Simulation summary

SnGe3Si6 (No. 44) by PBEsol -> E_f 0.0 eV/atom